DFT results

| Formula | System | Method | Result |
|---|---|---|---|
| gaseous Zn(NCO) | name: (isocyanato)zinc | ωB97M-V//ωB97X-D3(BJ) | Zn 4s contribution to the hole orbital after ionisation without geometry relaxation 70 %; N 2p contribution to the hole orbital after ionisation without geometry relaxation 9 %; N 2s contribution to the hole orbital after ionisation without geometry relaxation 6 %; proportion of the orbital vacated on vertical ionisation lying outside the occupied shells of the free atoms 11 %; root-mean-square (RMS) radius of the orbital from which the electron is removed in vertical ionization 1.7 angstrom |
| gaseous ZnPh | name: phenylzinc | ωB97M-V//ωB97X-D3(BJ) | Zn 4s contribution to the hole orbital after ionisation without geometry relaxation 51 %; C 2p contribution to the hole orbital after ionisation without geometry relaxation 25 %; C 2s contribution to the hole orbital after ionisation without geometry relaxation 9 %; proportion of the orbital vacated on vertical ionisation lying outside the occupied shells of the free atoms 14 %; root-mean-square (RMS) radius of the orbital from which the electron is removed in vertical ionization 1.9 angstrom |
| gaseous Zn(CF3) | name: (trifluoromethyl)zinc | ωB97M-V//ωB97X-D3(BJ) | Zn 4s contribution to the hole orbital after ionisation without geometry relaxation 54 %; C 2s contribution to the hole orbital after ionisation without geometry relaxation 14 %; C 2p contribution to the hole orbital after ionisation without geometry relaxation 11 %; F 2p contribution to the hole orbital after ionisation without geometry relaxation 8 %; proportion of the orbital vacated on vertical ionisation lying outside the occupied shells of the free atoms 14 %; root-mean-square (RMS) radius of the orbital from which the electron is removed in vertical ionization 1.8 angstrom |
| gaseous Zn(OiPr) | name: isopropoxozinc | ωB97M-V//ωB97X-D3(BJ) | Zn 4s contribution to the hole orbital after ionisation without geometry relaxation 61 %; O 2p contribution to the hole orbital after ionisation without geometry relaxation 20 %; proportion of the orbital vacated on vertical ionisation lying outside the occupied shells of the free atoms 11 %; root-mean-square (RMS) radius of the orbital from which the electron is removed in vertical ionization 1.9 angstrom |